Relaxed structures from a DFT study of Pd on Ge's site at the perfect screw dislocation in Ge (Fd-3m)

They can include metastable forms and reference structures, such as a clean host or a free molecule. Learned potentials proposed many of the starting structures, and made any amorphous part.

The defect in the dipole's cell (Ge575Pd, charge +2), relaxed in r2SCAN:
576
Lattice="21.2816 -19.7002 2.0054 20.7081 19.7002 -2.014 0 0 16.0607" pbc="T T T"
Ge 30.177 10.261 -1.017
Ge 27.841 9.493 -0.795
Ge 13.865 6.906 -0.656
Ge 13.867 9.365 -0.719
Ge 25.532 6.212 -0.59
Ge 16.185 10.206 -0.587
Ge 23.177 10.279 -0.583
Ge 16.18 12.669 -0.551
Ge 25.487 13.591 -0.621
Ge 18.556 6.14 -0.492
Ge 20.871 6.979 -0.487
Ge 20.858 9.442 -0.533
Ge 23.169 12.745 -0.526
Ge 18.496 13.506 -0.482
Ge 18.593 3.679 -0.339
Ge 18.472 15.967 -0.34
Ge 20.778 16.819 -0.324
Ge 20.713 19.277 -0.059
Ge 16.454 0.382 -0.02
Ge 23.382 0.442 -0.01
Ge 40.801 0.403 -0.002
Ge 14.193 -0.467 0.057
Ge 5.835 0.474 0.082
Ge 30.077 0.594 0.109
Ge 21.09 -2.867 0.292
Ge 25.766 -3.642 0.443
Ge 14.117 -2.932 0.383
Ge 5.713 2.924 0.376
Ge 36.071 3.627 0.383
Ge 33.759 2.761 0.492
Ge 28.073 -2.767 0.59
Ge 8.045 3.676 0.634
Ge 11.828 -6.288 0.748
Ge 11.836 -3.869 0.671
Ge 8.043 6.155 0.741
Ge 30.436 -6.92 0.919
Ge 31.367 6.993 0.857
Ge 31.367 9.449 0.94
Ge 30.448 -9.404 0.981
Ge 10.353 9.43 1.022
Ge 9.473 -6.979 1.076
Ge 10.356 6.961 1.099
Ge 32.764 -6.152 1.239
Ge 29.015 3.904 1.246
Ge 29.016 6.313 1.181
Ge 12.69 10.201 1.24
Ge 32.749 -3.672 1.341
Ge 26.679 10.29 1.268
Ge 26.675 12.76 1.335
Ge 7.066 -2.771 1.433
Ge 12.752 2.804 1.41
Ge 15.049 6.109 1.399
Ge 24.367 6.998 1.442
Ge 17.359 9.403 1.437
Ge 24.355 9.464 1.409
Ge 15.003 13.486 1.444
Ge 26.739 2.98 1.528
Ge 22.047 6.167 1.527
Ge 17.37 6.941 1.489
Ge 19.677 10.241 1.473
Ge 19.667 12.702 1.521
Ge 21.981 13.543 1.504
Ge 4.751 -3.638 1.554
Ge 35.086 -2.93 1.588
Ge 15.072 3.646 1.554
Ge 10.757 -0.562 1.681
Ge 19.772 2.86 1.702
Ge 22.082 3.704 1.676
Ge 21.951 16.003 1.655
Ge 34.949 -0.482 1.874
Ge 17.555 -0.447 2.045
Ge 2.286 0.439 1.982
Ge 12.974 0.376 1.972
Ge 19.861 0.403 1.998
Ge 37.276 0.374 1.981
Ge 26.869 0.562 1.954
Ge 24.566 -0.357 2.077
Ge 6.975 -0.336 2.112
Ge 20.036 -16.839 2.274
Ge 22.341 -15.983 2.295
Ge 22.279 -3.672 2.334
Ge 17.602 -2.907 2.293
Ge 37.246 2.823 2.347
Ge 22.321 -13.522 2.441
Ge 15.292 -3.746 2.392
Ge 24.6 -2.821 2.407
Ge 4.541 3.743 2.388
Ge 17.657 -12.76 2.477
Ge 24.635 -12.68 2.519
Ge 17.653 -10.295 2.537
Ge 19.972 -9.452 2.496
Ge 19.969 -6.985 2.456
Ge 15.305 -6.205 2.532
Ge 22.287 -6.139 2.473
Ge 15.337 -13.603 2.564
Ge 24.634 -10.217 2.561
Ge 26.949 -6.911 2.648
Ge 10.626 -2.888 2.617
Ge 32.557 3.64 2.621
Ge 12.993 -9.485 2.733
Ge 26.951 -9.373 2.705
Ge 12.992 -7.036 2.743
Ge 29.983 0.598 2.687
Ge 29.239 -3.518 2.796
Ge 9.199 3.012 2.768
Ge 32.545 6.109 2.783
Ge 29.255 -6.047 2.869
Ge 30.177 10.268 3.006
Ge 9.103 0.603 3.051
Ge 30.213 2.975 3.142
Ge 33.969 -7.044 3.241
Ge 8.3 -6.127 3.155
Ge 11.545 6.12 3.176
Ge 8.314 -3.652 3.28
Ge 11.551 3.649 3.32
Ge 27.853 7.016 3.26
Ge 13.859 9.401 3.299
Ge 27.847 9.478 3.256
Ge 31.592 -2.872 3.371
Ge 25.538 6.179 3.448
Ge 13.869 6.935 3.364
Ge 16.184 10.215 3.428
Ge 23.173 10.27 3.43
Ge 25.483 13.578 3.382
Ge 18.547 6.131 3.519
Ge 20.865 6.971 3.524
Ge 20.854 9.434 3.479
Ge 16.174 12.676 3.462
Ge 23.166 12.735 3.485
Ge 18.49 13.515 3.534
Ge 36.268 -3.754 3.587
Ge 3.544 -2.836 3.62
Ge 16.266 2.821 3.62
Ge 25.571 3.709 3.567
Ge 38.577 -2.913 3.685
Ge 23.255 2.886 3.704
Ge 18.58 3.668 3.669
Ge 18.466 15.977 3.676
Ge 20.771 16.825 3.695
Ge 38.519 -0.453 3.929
Pd 28.081 -0.425 3.853
Ge 3.379 -0.39 3.98
Ge 21.036 -0.421 4.027
Ge 16.318 0.372 3.998
Ge 23.33 0.43 4.012
Ge 33.868 0.378 3.989
Ge 40.822 0.399 3.982
Ge 20.691 19.281 3.98
Ge 13.994 -0.484 4.105
Ge 5.637 0.462 4.062
Ge 23.519 -16.806 4.277
Ge 18.852 -16.03 4.312
Ge 18.771 -3.726 4.316
Ge 21.08 -2.879 4.301
Ge 31.599 -0.538 4.264
Ge 14.113 -2.934 4.396
Ge 5.711 2.926 4.393
Ge 36.055 3.642 4.415
Ge 18.83 -13.567 4.465
Ge 25.806 -13.499 4.53
Ge 21.145 -12.722 4.457
Ge 21.139 -10.259 4.507
Ge 16.478 -7.024 4.527
Ge 23.449 -6.957 4.509
Ge 18.793 -6.188 4.456
Ge 25.766 -3.665 4.483
Ge 14.165 -12.786 4.618
Ge 16.48 -9.488 4.559
Ge 23.457 -9.42 4.553
Ge 25.77 -6.129 4.621
Ge 11.778 -3.683 4.649
Ge 33.732 2.804 4.554
Ge 28.127 -12.683 4.706
Ge 14.165 -10.329 4.692
Ge 28.126 -10.225 4.726
Ge 11.782 -6.163 4.75
Ge 7.99 3.863 4.689
Ge 28.031 -2.716 4.767
Ge 7.999 6.283 4.773
Ge 30.45 -6.968 4.913
Ge 31.351 6.934 4.862
Ge 31.351 9.405 4.948
Ge 30.452 -9.435 4.978
Ge 10.359 9.435 5.038
Ge 9.466 -6.965 5.105
Ge 10.353 6.973 5.108
Ge 32.808 -6.286 5.234
Ge 29.039 6.106 5.206
Ge 32.814 -3.866 5.304
Ge 29.052 3.61 5.283
Ge 12.689 10.213 5.285
Ge 26.66 10.312 5.281
Ge 7.074 -2.813 5.415
Ge 15.047 6.093 5.41
Ge 17.359 9.4 5.45
Ge 24.348 9.461 5.423
Ge 26.657 12.77 5.354
Ge 26.759 2.739 5.522
Ge 12.762 2.765 5.456
Ge 22.038 6.166 5.541
Ge 17.367 6.935 5.504
Ge 24.356 6.995 5.452
Ge 19.678 10.239 5.485
Ge 19.67 12.704 5.531
Ge 15.007 13.486 5.465
Ge 21.987 13.547 5.515
Ge 4.756 -3.66 5.556
Ge 35.093 -2.939 5.595
Ge 15.079 3.624 5.572
Ge 9.07 0.555 5.693
Ge 19.759 2.858 5.711
Ge 22.068 3.703 5.682
Ge 21.96 16.011 5.665
Ge 26.852 0.212 5.849
Ge 35.126 -0.473 5.897
Ge 17.548 -0.454 6.008
Ge 6.855 -0.385 5.977
Ge 24.49 -0.434 6.047
Ge 2.282 0.437 6.048
Ge 19.837 0.399 5.977
Ge 37.399 0.374 5.984
Ge 12.854 0.331 6.133
Ge 20.04 -16.845 6.282
Ge 22.345 -15.996 6.305
Ge 17.59 -2.912 6.298
Ge 15.282 -3.757 6.41
Ge 22.229 -3.711 6.351
Ge 24.532 -2.876 6.413
Ge 37.265 2.818 6.352
Ge 4.538 3.741 6.402
Ge 22.323 -13.535 6.454
Ge 17.652 -12.761 6.496
Ge 24.637 -12.695 6.534
Ge 19.963 -9.462 6.515
Ge 19.952 -7.001 6.477
Ge 15.299 -6.219 6.539
Ge 22.265 -6.167 6.493
Ge 15.333 -13.597 6.593
Ge 17.647 -10.298 6.554
Ge 24.629 -10.236 6.575
Ge 9.2 2.879 6.636
Ge 12.975 -9.502 6.717
Ge 26.954 -9.43 6.717
Ge 12.975 -7.038 6.707
Ge 26.945 -6.968 6.664
Ge 32.499 3.633 6.69
Ge 29.266 -3.718 6.761
Ge 10.627 -3.016 6.78
Ge 32.519 6.107 6.816
Ge 29.271 -6.174 6.874
Ge 31.678 -0.621 6.939
Ge 30.171 10.244 7.012
Ge 10.725 -0.607 7.068
Ge 8.278 -6.124 7.181
Ge 31.612 -3.032 7.236
Ge 11.526 6.113 7.185
Ge 27.842 7.003 7.213
Ge 27.838 9.461 7.232
Ge 33.968 -7.03 7.301
Ge 8.274 -3.654 7.329
Ge 30.188 2.856 7.342
Ge 11.511 3.639 7.304
Ge 13.867 9.363 7.308
Ge 25.543 6.129 7.42
Ge 13.865 6.904 7.374
Ge 16.184 10.205 7.443
Ge 23.175 10.279 7.443
Ge 25.486 13.592 7.408
Ge 25.572 3.642 7.537
Ge 18.553 6.139 7.536
Ge 20.869 6.978 7.539
Ge 20.856 9.442 7.496
Ge 16.181 12.669 7.477
Ge 23.167 12.746 7.503
Ge 18.496 13.507 7.547
Ge 36.271 -3.755 7.597
Ge 3.564 -2.839 7.626
Ge 16.281 2.828 7.646
Ge 38.575 -2.911 7.709
Ge 23.24 2.868 7.7
Ge 18.588 3.677 7.687
Ge 18.473 15.969 7.687
Ge 20.778 16.822 7.705
Ge 33.82 0.317 7.866
Ge 38.512 -0.455 7.983
Ge 3.518 -0.39 8.001
Ge 20.976 -0.431 8.027
Ge 16.451 0.38 8.003
Ge 23.277 0.413 7.99
Ge 40.797 0.403 8.016
Ge 20.711 19.28 7.964
Ge 14.19 -0.469 8.084
Ge 27.829 -0.439 8.053
Ge 5.836 0.474 8.112
Ge 23.513 -16.805 8.302
Ge 18.862 -16.026 8.322
Ge 18.75 -3.728 8.332
Ge 21.056 -2.886 8.316
Ge 30.034 0.539 8.309
Ge 14.114 -2.935 8.413
Ge 5.713 2.923 8.407
Ge 36.064 3.62 8.419
Ge 18.835 -13.566 8.478
Ge 21.149 -12.725 8.468
Ge 21.14 -10.264 8.521
Ge 16.462 -7.029 8.546
Ge 23.449 -6.967 8.522
Ge 18.777 -6.192 8.472
Ge 25.753 -3.676 8.475
Ge 33.75 2.754 8.536
Ge 25.808 -13.501 8.554
Ge 14.143 -12.779 8.639
Ge 16.469 -9.493 8.576
Ge 23.457 -9.427 8.567
Ge 25.768 -6.136 8.625
Ge 14.142 -10.309 8.707
Ge 11.833 -3.875 8.701
Ge 28.081 -2.847 8.663
Ge 8.046 3.673 8.666
Ge 28.121 -12.668 8.775
Ge 28.125 -10.217 8.776
Ge 11.824 -6.296 8.778
Ge 8.044 6.151 8.775
Ge 30.465 -6.991 8.941
Ge 31.35 6.969 8.892
Ge 30.464 -9.452 9.006
Ge 31.356 9.43 8.972
Ge 9.469 -6.992 9.106
Ge 10.359 6.95 9.135
Ge 10.359 9.415 9.062
Ge 28.997 6.269 9.218
Ge 32.777 -6.175 9.266
Ge 28.987 3.848 9.287
Ge 12.695 10.191 9.273
Ge 26.679 10.283 9.288
Ge 32.777 -3.696 9.358
Ge 12.752 2.806 9.443
Ge 15.049 6.109 9.431
Ge 24.371 6.977 9.444
Ge 24.357 9.449 9.422
Ge 26.674 12.755 9.36
Ge 7.064 -2.771 9.464
Ge 17.37 6.94 9.52
Ge 17.358 9.403 9.468
Ge 19.676 10.24 9.503
Ge 15.009 13.482 9.475
Ge 21.978 13.544 9.533
Ge 4.749 -3.638 9.585
Ge 35.105 -2.939 9.613
Ge 26.713 2.896 9.589
Ge 15.073 3.645 9.586
Ge 22.047 6.16 9.551
Ge 19.664 12.703 9.552
Ge 10.76 -0.563 9.713
Ge 19.766 2.855 9.728
Ge 22.077 3.696 9.695
Ge 21.948 16.005 9.686
Ge 34.986 -0.488 9.887
Ge 2.285 0.44 10.008
Ge 12.978 0.377 10.005
Ge 19.838 0.398 10.026
Ge 26.632 0.438 9.957
Ge 37.301 0.374 9.999
Ge 17.537 -0.451 10.076
Ge 24.376 -0.409 10.054
Ge 6.974 -0.336 10.143
Ge 20.035 -16.84 10.301
Ge 22.34 -15.986 10.324
Ge 17.592 -2.912 10.326
Ge 15.283 -3.751 10.425
Ge 22.237 -3.701 10.357
Ge 24.544 -2.855 10.41
Ge 37.255 2.823 10.376
Ge 4.541 3.743 10.418
Ge 22.319 -13.525 10.471
Ge 17.651 -12.768 10.508
Ge 24.633 -12.686 10.549
Ge 19.963 -9.464 10.527
Ge 19.954 -7 10.487
Ge 22.268 -6.161 10.502
Ge 15.331 -13.61 10.596
Ge 17.645 -10.303 10.567
Ge 24.633 -10.225 10.591
Ge 15.298 -6.211 10.564
Ge 10.627 -2.89 10.647
Ge 26.95 -9.384 10.736
Ge 26.956 -6.927 10.678
Ge 32.549 3.643 10.667
Ge 12.983 -9.497 10.765
Ge 12.985 -7.045 10.774
Ge 29.315 -3.672 10.776
Ge 9.2 3.011 10.8
Ge 32.545 6.112 10.82
Ge 29.295 -6.14 10.881
Ge 30.102 0.59 10.942
Ge 30.176 10.271 11.035
Ge 9.104 0.601 11.082
Ge 8.299 -6.13 11.183
Ge 30.199 3.003 11.208
Ge 11.545 6.122 11.216
Ge 33.979 -7.056 11.272
Ge 8.314 -3.654 11.309
Ge 27.845 7.027 11.283
Ge 13.86 9.401 11.335
Ge 27.844 9.486 11.28
Ge 31.631 -2.908 11.39
Ge 11.552 3.65 11.357
Ge 13.871 6.934 11.399
Ge 23.175 10.265 11.448
Ge 25.483 13.577 11.407
Ge 18.55 6.13 11.55
Ge 25.526 6.199 11.464
Ge 20.855 9.432 11.507
Ge 16.185 10.214 11.461
Ge 16.174 12.675 11.498
Ge 23.166 12.731 11.509
Ge 36.278 -3.758 11.619
Ge 25.543 3.741 11.583
Ge 20.869 6.967 11.551
Ge 18.489 13.515 11.567
Ge 38.584 -2.913 11.716
Ge 3.542 -2.834 11.651
Ge 16.269 2.821 11.653
Ge 23.24 2.89 11.73
Ge 18.585 3.666 11.701
Ge 18.464 15.978 11.711
Ge 20.77 16.825 11.728
Ge 27.982 -0.35 11.891
Ge 38.536 -0.453 11.955
Ge 3.376 -0.389 12.01
Ge 16.324 0.373 12.04
Ge 23.282 0.436 12.039
Ge 33.98 0.375 12.019
Ge 40.834 0.402 12.01
Ge 20.689 19.281 12.015
Ge 13.998 -0.482 12.142
Ge 21.003 -0.42 12.065
Ge 5.634 0.463 12.092
Ge 23.519 -16.805 12.307
Ge 18.858 -16.029 12.342
Ge 18.767 -3.727 12.35
Ge 21.074 -2.878 12.332
Ge 31.772 -0.578 12.288
Ge 14.115 -2.932 12.431
Ge 5.71 2.927 12.424
Ge 36.07 3.647 12.446
Ge 18.833 -13.565 12.495
Ge 21.148 -12.72 12.487
Ge 21.143 -10.256 12.538
Ge 23.456 -6.95 12.535
Ge 18.791 -6.189 12.487
Ge 25.749 -3.64 12.482
Ge 25.807 -13.5 12.561
Ge 16.479 -9.487 12.59
Ge 23.461 -9.415 12.583
Ge 16.476 -7.025 12.559
Ge 25.776 -6.108 12.638
Ge 28.065 -2.777 12.61
Ge 33.753 2.803 12.579
Ge 14.166 -12.786 12.65
Ge 28.127 -12.684 12.737
Ge 14.164 -10.329 12.723
Ge 11.779 -3.682 12.68
Ge 7.99 3.864 12.721
Ge 28.127 -10.227 12.759
Ge 11.782 -6.161 12.78
Ge 7.999 6.284 12.805
Ge 31.362 6.962 12.894
Ge 30.455 -9.445 13.017
Ge 30.465 -6.986 12.954
Ge 31.359 9.427 12.98
Ge 9.466 -6.963 13.133
Ge 10.349 6.982 13.147
Ge 10.354 9.448 13.084
Ge 29.042 6.171 13.239
Ge 32.82 -6.299 13.266
Ge 32.83 -3.88 13.344
Ge 29.045 3.699 13.32
Ge 12.688 10.215 13.321
Ge 26.66 10.32 13.307
Ge 7.074 -2.813 13.443
Ge 15.05 6.094 13.443
Ge 24.346 9.476 13.449
Ge 26.657 12.776 13.382
Ge 12.764 2.766 13.489
Ge 17.371 6.934 13.535
Ge 24.351 7.015 13.477
Ge 17.361 9.4 13.482
Ge 19.681 10.238 13.516
Ge 15.004 13.488 13.502
Ge 21.989 13.542 13.544
Ge 4.755 -3.661 13.584
Ge 35.107 -2.939 13.627
Ge 26.719 2.931 13.591
Ge 15.083 3.625 13.605
Ge 22.04 6.17 13.573
Ge 19.671 12.702 13.562
Ge 9.069 0.554 13.724
Ge 19.765 2.859 13.748
Ge 22.073 3.707 13.719
Ge 21.961 16.007 13.696
Ge 35.191 -0.475 13.939
Ge 26.829 0.485 13.887
Ge 6.853 -0.385 14.007
Ge 24.522 -0.38 14.043
Ge 19.857 0.404 14.035
Ge 37.445 0.376 14.024
Ge 17.562 -0.45 14.056
Ge 2.281 0.438 14.081
Ge 12.855 0.332 14.168
Ge 20.046 -16.842 14.313
Ge 22.35 -15.992 14.336
Ge 17.598 -2.907 14.335
Ge 15.289 -3.751 14.444
Ge 22.258 -3.68 14.375
Ge 24.57 -2.829 14.434
Ge 37.279 2.821 14.382
Ge 4.539 3.745 14.433
Ge 22.328 -13.53 14.485
Ge 17.66 -12.753 14.526
Ge 19.972 -9.45 14.545
Ge 19.966 -6.986 14.505
Ge 22.282 -6.144 14.519
Ge 15.343 -13.591 14.623
Ge 24.641 -12.687 14.564
Ge 17.655 -10.289 14.584
Ge 24.635 -10.226 14.605
Ge 15.305 -6.212 14.57
Ge 12.983 -9.489 14.748
Ge 26.958 -9.409 14.743
Ge 12.981 -7.028 14.738
Ge 26.952 -6.943 14.685
Ge 29.264 -3.646 14.747
Ge 9.2 2.879 14.666
Ge 32.521 3.659 14.704
Ge 10.627 -3.014 14.811
Ge 32.535 6.129 14.841
Ge 29.271 -6.118 14.881
Ge 31.74 -0.612 14.898
Ge 10.725 -0.605 15.099
Ge 8.279 -6.12 15.21
Ge 11.526 6.114 15.216
Ge 27.843 7.045 15.25
Ge 33.964 -7.027 15.343
Ge 31.618 -3.012 15.256
Ge 30.204 2.931 15.338
Ge 11.51 3.64 15.335
Ge 8.275 -3.651 15.358
Ge 36.266 -3.754 15.639
Ge 25.551 3.759 15.591
Ge 38.571 -2.91 15.746
Ge 3.565 -2.84 15.656
Ge 16.285 2.829 15.678
Ge 23.255 2.896 15.745
Ge 33.848 0.325 15.881
Ge 38.518 -0.456 16.034
Ge 3.517 -0.391 16.033
Ge 27.858 -0.349 16.004
Ge 21.052 -0.408 16.081
Ge 23.514 -16.802 16.334
Ge 18.871 -16.019 16.353
Ge 18.776 -3.712 16.364
Ge 18.843 -13.559 16.508
Ge 21.155 -12.715 16.498
Ge 18.792 -6.177 16.502
Ge 25.809 -13.495 16.585
Ge 21.148 -10.253 16.551
Ge 16.48 -9.48 16.606
Ge 23.464 -9.411 16.596
Ge 16.474 -7.017 16.576
Ge 23.46 -6.948 16.55
Ge 25.778 -6.108 16.65
Ge 14.157 -12.763 16.667
Ge 14.153 -10.295 16.736
Ge 28.122 -12.658 16.803
Ge 28.123 -10.203 16.803
